Simulation summary

crystal & symmetry & theory & result \\
\hline
strontianite (SrCO$_{3}$) & - & GW (G0W0@r²SCAN) & theoretical band gap 8.22 eV \\
Nb$_{2}$PtTe$_{6}$ (niobium platinum telluride) & C2/m & HSE06 & theoretical band-gap energy (incl. SOC) 0.00 eV \\
Ba$_{4}$MnN$_{4}$ (barium manganese nitride) & P$\bar{1}$ & r2SCAN & minimum Mn–N interatomic distance 1.76 Å; minimum Ba–N interatomic distance 2.60 Å \\
Tb$_{2}$GeB$_{2}$O$_{8}$ & Pbcn & r2SCAN & number of 2p electrons per boron atom in filled states 1.0; centroid of the occupied B 2p PDOS (E$_{VBM}$ = 0) -5.10 eV; number of 2p electrons per oxygen atom in filled states 4.9; centroid of the occupied O 2p PDOS (E$_{VBM}$ = 0) -2.48 eV \\
K3NbSe4 & Pnma & r²SCAN+rVV10 & energy above the convex hull 0.0 meV/atom; atomization energy per atom 3.86 eV per atom; mass density 3.43 g/cm³ \\
AuSH & Aem2 & r²SCAN+rVV10 & principal EFG component V$_{zz}$ at the H site 1.79 ×10²¹ V/m²; EFG asymmetry parameter η at the H site 0.03; modulus of the hydrogen nuclear quadrupole coupling e²Qq/h 0.124 MHz; highest zero-field quadrupole resonance frequency of the H nuclei 0.094 MHz; principal EFG component V$_{zz}$ at the S site 8.86 ×10²¹ V/m²; EFG asymmetry parameter η at the S site 0.87 \\
LaInPO & R$\bar{3}$m & r²SCAN shifted to the HSE06 gap & n$_{∞}$ 2.86; optical dielectric constant 8.17; refractive index n (λ = 589 nm) 3.23; long-wavelength birefringence 0.142; 589 nm birefringence 0.355; direct absorption onset at α = 1 μm⁻¹ 2.46 eV \\
Ruddlesden–Popper Sr$_{4}$Ti$_{3}$O$_{10}$ & - & r2SCAN & splitting of the top two valence bands 0.00 eV \\
CaCu$_{2}$ZnSi (calcium copper zinc silicide) & Imm2 & r2SCAN & modulus of the zinc nuclear quadrupole coupling e²Qq/h 6.49 MHz; highest zero-field quadrupole resonance frequency of the Zn nuclei 1.94 MHz; principal EFG component V$_{zz}$ at the Si site 1.61 ×10²¹ V/m²; EFG asymmetry parameter η at the Si site 0.20 \\
CaPuO$_{2}$Br & P2$_{1}$/m & r²SCAN+U & modulus of the bromine nuclear quadrupole coupling e²Qq/h 25.5 MHz; highest zero-field quadrupole resonance frequency of the Br nuclei 13.1 MHz \\
Cu2Ge2Sm & I4/mmm, tetragonal & r2SCAN & unscreened Drude plasma frequency ħω_p 5.09 eV; position of the lowest plasmon resonance 15.78 eV; plasmonic quality factor −ε$_{1}$/ε$_{2}$ at 633 nm 0.06; absorptance averaged over the solar spectrum in the opaque limit 45 %; daylight transmittance of a 10 nm film 30 %; width of the photon-energy range with hyperbolic dispersion 0.00 eV \\
C$_{20}$H$_{18}$Cl$_{4}$N$_{8}$Pd$_{2}$ & P$\bar{1}$ & r²SCAN+rVV10 & electron effective mass m$_{e}$* (3° off the b-axis) 5.6 m0; electron effective mass at 19° from the a axis 22 m0 \\